Q: What does optB88-vdW//rev-vdW-DF2 give for the reaction HCHO* → HCO* + H* on Rh(111) precovered with 11.9 F per nm² (1.01 nm² cell) (remark: the same calculation in rev-vdW-DF2 missed its lab check on clean surfaces' barriers; the barrier may be too high, as the path starts above the reactants' lowest state; any barrier to entering the layer is left out; only an estimate, as no saddle converged)?
A: The energy of the transition state relative to the gas-phase reactant is 0.22 eV.

Q: What does r²SCAN give for an extra Pt atom in amorphous Ru80P20 (relaxed from the largest voids, mean over sites) (remark: a learned potential made the glass)?
A: The Bader charge of Pt (at rest) is -0.50 e, the Bader volume of Pt (at rest) is 16.3 Å³, the magnetic moment of Pt (at rest) is 0 μB and the distance from Pt to its nearest atom (at rest) is 2.36 Å.

Task: estimate the PBEsol on HSE06 geometries result for an Au–Ge defect pair ($\mathrm{Au_{Si}}$–$\mathrm{Ge_{Si}}$) in Si (charge 0, spin 3/2, about C3v symmetry, nucleus: Si with 4 Si at 2.35 to 2.36 Å, 5.91 Å from the atom with the most spin, mean of 3 alike) (remark: the ground state is unsure; the isotropic part lacks core polarization).
Answer: isotropic ²⁹Si hyperfine coupling a -7.70 MHz and axial ²⁹Si hyperfine coupling b (A∥ = a + 2b) -1.49 MHz

Task: estimate the HSE06 ΔSCF on r2SCAN geometries result for a Ta–vacancy defect pair ($\mathrm{Ta_{Hf}}$–$\mathrm{V_{O}}$) in ordered Hf$_{0.5}$Zr$_{0.5}$O$_2$ (space group Pc) (polar orthorhombic phase, Hf and Zr in alternate (001) planes, charge +3, on the O site with 2 Hf at 2.13 to 2.25 Å and 2 Zr at 2.13 to 2.26 Å, atom: Zr with 6 O at 2.02 to 2.24 Å, 2.3 Å from the defect) (remark: such values missed their lab check, which had only other elements).
Answer: core-level Zr 3d binding-energy shift (relative to the perfect crystal) 0.46 eV

Q: What does RPBE on r2SCAN geometries give for an added Y atom in a-Mo$_2$C (starting positions at the largest voids, after relaxation, mean over sites) (remark: the same calculation in r2SCAN missed its lab check; a learned potential made the glass; single hops understate the barrier to diffusion)?
A: The barrier of the easiest single hop is 4.29 eV and the solution energy at the easiest hop's saddle (against bulk Y) is 5.21 eV.

Task: estimate the r2SCAN+rVV10 result for the reaction O-Ni(acac)* + HCOOH → O-Ni(O2CH)* + Hacac (co-reactant's ligand exchange; following O-H* + Ni(acac)2 → O-Ni(acac)* + Hacac; the grafted Ni is bonded to one O and one OH of the surface) on hydroxylated α-cristobalite SiO$_2$(101) with 4.9 single silanols per nm² (1.63 nm² simulation cell).
Answer: zero-point correction to the activation barrier (from the adsorbed state) 0.03 eV, zero-point correction to the transition-state energy (relative to the separated reactants) -0.01 eV, zero-point correction to the adsorption energy before reaction -0.04 eV and zero-point correction to the reaction energy (from the separated reactants to the separated products) -0.01 eV

Task: estimate the GGA-PBEsol result for polar Pca2₁ Hf$_{0.5}$Zr$_{0.5}$O$_2$ with cation-site fractions of 12.5% La and 6.25% Mo (0 GPa, one Hf$_{13}$Zr$_{13}$La$_4$Mo$_2$O$_{64}$ quasirandom supercell, spatially uniform +P to −P switching, cross-plane oxygen motion through Pbcm) (remark: the same calculation in r2SCAN+rVV10 missed its lab check; real films switch at far lower fields).
Answer: intrinsic coercive field from the path's steepest slope (forward) 16.1 MV/cm and intrinsic coercive field from the path's steepest slope (backward) 21.6 MV/cm

Task: estimate the PBEsol on HSE06 geometries result for a La–Ta defect pair ($\mathrm{La_{Hf}}$–$\mathrm{Ta_{Hf}}$) in hafnium oxide HfO$_2$ (space group Pca2$_1$) (charge +1, spin 1/2, about C1 symmetry, nucleus: La with 8 O at 2.29 to 2.91 Å, part of the defect, 2.31 Å from the atom with the most spin) (remark: a lower, rearranged state exists; the electron may be partly the host's own; the isotropic part lacks core polarization).
Answer: isotropic ¹³⁹La hyperfine coupling a 84.8 MHz and axial ¹³⁹La hyperfine coupling b (A∥ = a + 2b) 51.2 MHz

Q: What does binary-encounter-Bethe (BEB) theory on G0W0 levels//ωB97X-D3(BJ) give for gaseous Zn(iPr) (name: isopropylzinc) (remark: this method missed its lab check)?
A: The peak total electron-impact ionization cross section is 12.6 Å².

Task: estimate the HSE06-D3//r2SCAN+rVV10 result for GaMe3 adsorbed on InP(100)-(2×2), ending in P dimers with one H each (coverage 0.72 per nm², intact) (remark: not checked against measurements; at best metastable, as a reacted form is lower in r2SCAN+rVV10).
Answer: adsorption energy (negative if bound) -1.10 eV

Task: estimate the DLPNO-CCSD(T)/CBS//B3LYP-D4 plus ωB97M-V/SMD solvation result for the aqueous Si(SiH$_3$)$_3$–Cl + F⁻ reaction (Si–Cl scission, cluster model of Si after halogen etching) (1 explicit waters beyond the reactants, c(etchant) = 1 mol/L, associative) (remark: this method missed its lab check; rough, as its top isn't a saddle; with so few waters the barrier may be far off).
Answer: Gibbs energy barrier at 25 °C (largest rise from the reactants or any minimum reached first) 26.8 kJ/mol and log10 of the Eyring rate per bond in s⁻¹ (25 °C, 1 mol/L of etchant) 8.1

Task: estimate the LAK on r2SCAN geometries result for a Zn atom (bonded to 4 O at 1.92 to 2.03 Å) (the highest in coupling of 3 such) in amorphous In-Zn oxide (In:Zn = 1:1) (defect-free, quenched sample 7) (remark: such values missed their lab check; a learned potential made the glass).
Answer: quadrupole coupling C_Q of ⁶⁷Zn 20.9 MHz

Task: estimate the r²SCAN result for a Ge dangling bond (backed by three Ge) near the interface of HfO2 on Ge(001) (0.6 Å into the Ge from interface 1, the upper (001) face of Ge against HfO2, total charge 0, reaction: Ge• + HCl → Ge-Cl + H) (remark: one path at one site in one model; the released atom ends up bonded, not free; an end point may not be fully relaxed; the path dips below its start; not checked against measurements).
Answer: reaction energy (final less initial state) 0.08 eV

Q: What does ωB97M-V/SMD//B3LYP-D4 with 12 explicit outer waters give for the aqueous equilibrium [As(C$_2$H$_4$NO$_2$)(OH)$_5$]⁻ + C$_2$H$_5$NO$_2$ ⇌ [AsO(C$_2$H$_4$NO$_2$)$_2$(OH)$_2$]⁻ + 2 H$_2$O (ligand, in any protonation state: glycinate) (remark: not checked against measurements, and ωB97M-V/SMD's mean absolute error on binding constants is 2.5 log units)?
A: The log10 of the equilibrium constant at 25 °C is -7.7 and the standard Gibbs energy of reaction at 25 °C is 43.8 kJ/mol.

Q: What does HSE give for Sc incorporated on the B sublattice in B1 N1 (space group F$\bar{4}$3m) (using elemental reference phases for the atomic chemical potentials) (remark: a hybrid suits this metal reservoir poorly; not checked against measurements)?
A: The formation energy with Fermi level in mid gap is 5.80 eV, the most stable charge with Fermi level in mid gap is 0.00 e and the formation energy with Fermi level at valence band top (charge 0) is 5.80 eV.

Q: What does RPBE on r2SCAN geometries give for Ca incorporated on the Si sublattice in niobium silicide NbSi$_2$ (space group P6$_2$22) (Δμ$_i$ ≤ 0 and vacancy E$_f$ ≥ 0 as the only bounds on the rich limits, no limits from other compounds) (remark: not checked against measurements)?
A: The solution energy (Nb-rich, Ca from bulk Ca) is 2.60 eV and the solution energy (Si-rich, Ca from bulk Ca) is 3.39 eV.

Q: What does RPBE on r2SCAN geometries give for Be substituted at the Ta position in non-crystalline Ir$_{45}$Ta$_{55}$ (mean value over the sites sampled) (remark: not checked against measurements; a learned potential made the glass; only 2 sites gave a value; sites were chosen for an easy hop of the host's atom)?
A: The binding energy to a neighbouring Ta vacancy (positive if they attract) is -0.83 eV and the barrier to hop into a neighbouring Ta vacancy is 0.44 eV.

Q: What does rev-vdW-DF2//r2SCAN+rVV10 give for PH$_3$ on the bare InAs(110) surface (molecular adsorption, coverage 0.64 nm⁻²) (remark: the same calculation in r2SCAN+rVV10 missed its lab check)?
A: The adsorption energy (negative if bound) is -0.56 eV.

Q: What does TASK on r2SCAN+rVV10 geometries give for 2H-WSe2 (P63/mmc) with P on 1% of the Se sites (3.2×10²⁰ cm⁻³) (bulk layered crystal, periodic array of neutral dopants, at the undoped r2SCAN+rVV10 lattice, no spin-orbit coupling) (remark: the same calculation in HSE06 missed its lab check)?
A: The optical effective mass along c (undoped host with as many holes in rigid bands) is 0.917 m_e and the optical effective mass perpendicular to c (undoped host with as many holes in rigid bands) is 0.777 m_e.

Q: What does LAK on r2SCAN geometries give for an O atom (bonded to 2 In and 2 Ga; 2.74 Å from the defect) at interstitial H (charge +1; as a hydroxyl; nearest metals Ga at 2.4 Å, Ga at 2.6 Å, Ga at 2.6 Å, In at 2.6 Å and In at 2.9 Å) in amorphous 3:2:1 indium-gallium-zinc oxide (remark: such values missed their lab check; a learned potential made the glass)?
A: The quadrupole coupling C_Q of ¹⁷O is -2.26 MHz.

Task: estimate the r2SCAN+rVV10 result for RuCp2 adsorbed on bare diamond(100), with symmetric dimers (2×1) (coverage 0.99 per nm², reacted: split into RuC10H8 (on C) and 2 × H (on C), 2 C-H bonds opened) (remark: this method missed its lab check; other products may be lower).
Answer: reactive adsorption energy from the gas (negative if exothermic) -6.85 eV

Q: What does HSE give for Ga on the As site in gallium arsenide GaAs (total magnetic moment 3 μB for q = +1 and 2 μB for q = 0) (remark: the spin is unsure; such energies were too low in their lab check)?
A: The vertical emission energy if radiative (electron capture at charge +1) is 0.96 eV and the vertical photoionization energy (hole release from charge +1) is 0.39 eV.

Task: estimate the DD-r2SCAN + one-dimensional multiphonon theory with HSE06 coupling result for C on O's site in monoclinic ZrO2 (space group P21/c) (on the O site with 4 Zr neighbours at a mean 2.21 Å, net spin 0 μB at charge 0 and 1 μB at charge -1, in a metastable form at charge 0) (remark: one charge is never the lowest (negative U); a lower electronic state was found; the carrier changes its orbital on the way; one vibration describes it poorly; from an extrapolated curve; such values missed their lab check badly, and real capture can be far faster).
Answer: direct multiphonon capture cross-section at 300 K (electron capture at charge 0) 5e-16 cm²

Task: estimate the r2SCAN+rVV10 result for tetragonal ZrO$_2$:Si,Ce (P42/nmc, 3.12% Si and 3.12% Ce relative to all cations) (relaxed lattice parameters and positions (zero stress), one Zr$_{30}$SiCeO$_{64}$ SQS, no configurational averaging) (remark: not checked against measurements).
Answer: shortest edge of the pseudocubic cell 5.084 Å, middle edge of the pseudocubic cell 5.088 Å and longest edge of the pseudocubic cell 5.197 Å

Q: What does LDA on r2SCAN+rVV10 geometries give for Mg impurity replacing Hf at the 180° DW on (100) in the polar o-phase (Pca2_1) of HfO$_2$ (wall without tetragonal-mode reversal or polar-layer shift, moving with O kept inside its cation tetrahedron, one q = -2 defect per 51 Å² of wall, located at (0, 0, 0) in the non-polar parent cell) (remark: not checked against measurements; depends on the cell's width)?
A: The barrier for the same area of wall without the defect is 0.316 eV.

Task: estimate the r2SCAN with HSE06 band edges result for Ag on Li's site in ferroelectric LiNbO3 (space group R3c) (remark: less sure for a partly filled d or f shell; a charge may not be stable; the host's gap is unsure).
Answer: transition level above valence band (+1/0) 1.98 eV and transition level below conduction band (+1/0) 3.05 eV

Q: What does a collision-limit estimate on ωB97M-V//PBE0-D3(BJ) give for the gas-phase reaction Cu(hfac)(PH3) → Cu(hfac) + PH3 (hfac: hexafluoroacetylacetonato) (remark: not checked against measurements)?
A: The log10 of an upper bound on the high-pressure rate constant in s⁻¹ (200 °C) is 1.6, the log10 of an upper bound on the high-pressure rate constant in s⁻¹ (300 °C) is 4.3 and the log10 of an upper bound on the high-pressure rate constant in s⁻¹ (400 °C) is 6.2.

Q: What does r2SCAN + harmonic transition-state theory give for F interstitial migration in tungsten carbide W$_2$C (space group P$\bar{3}$1m) (along the fastest diffusion direction, in the (001) plane) (remark: not checked against measurements; most of the impurity would be trapped at vacancies, so a measured diffusivity would be lower; reaching this path from the most stable site may cost more)?
A: The log10 of the diffusivity in m²/s (100 °C) is -24.6, the log10 of the diffusivity in m²/s (400 °C) is -16.6, the log10 of the diffusivity in m²/s (800 °C) is -12.9, the activation energy of diffusion (Arrhenius slope at 400 °C) is 1.33 eV and the log10 of the diffusion prefactor D0 in m²/s (400 °C) is -6.6.

Task: estimate the optB88-vdW//rev-vdW-DF2 result for the surface reaction CHCO_ads → CH_ads + CO_ads over Ir(100) (remark: the same calculation in rev-vdW-DF2 missed its lab check).
Answer: activation barrier from the adsorbed reactant 0.49 eV

Q: What does PBEsol with a finer k-mesh on r2SCAN+rVV10 geometries give for the Ru(0001)/w-AlN(0001)/Ru(0001) junction in short circuit (8 cation planes thick, hcp Ru strained to fit the film, abrupt single-domain model, with 1/3 H added for each outermost cation at its top interface) (remark: not checked against measurements)?
A: The energy difference between the polarities (polarized up minus down) is -0.38 J/m².

Task: estimate the LAK on r2SCAN geometries result for an O atom (bonded to 1 In, 1 Ga and 1 Zn at 1.80 to 2.08 Å) in amorphous In-Ga-Zn oxide (In:Ga:Zn = 5:1:6) (defect-free, quenched sample 5) (remark: such values missed their lab check; a learned potential made the glass).
Answer: quadrupole coupling C_Q of ¹⁷O 4.38 MHz

Task: estimate the r2SCAN on r2SCAN+rVV10 geometries result for one N2 molecule in non-crystalline Al$_3$O$_3$N (at one cell's bottleneck, in a ring of 5 Al, 2 N and 3 O atoms, centred 2.01 Å from the nearest atom of the undisturbed glass, closest contact N to O 2.15 Å) (remark: not checked against measurements; a learned potential made the glass; bonds of the glass change; for the intact gas, which may also react with the glass; the gas is partly an ion, which semilocal DFT favours; a lower path may be missing).
Answer: barrier to permeation (highest point of the easiest path through the glass, relative to the free gas) 5.73 eV and barrier to diffusion (highest point of the easiest path through the glass, relative to the lowest site) 3.29 eV